Calculated properties

orthorhombic YScN2 (space group Cmmm)
functional: PET-OMAD-S (machine-learned potential)
lowest Γ-point phonon frequency excluding acoustic modes (imaginary reported as negative): 73.22 cm^-1

orthorhombic Hf2TiRh3Ni2B (space group Amm2)
functional: MACE-MPA-0 (machine-learned potential)
volume: 14 Å³/atom

monoclinic Al4SnO8 (space group C2/m)
functional: PBEsol
low-frequency dielectric constant: 9

In5Ga2P7 (space group I-4m2)
functional: PET-OMAD-S (machine-learned potential)
incompressibility: 69 GPa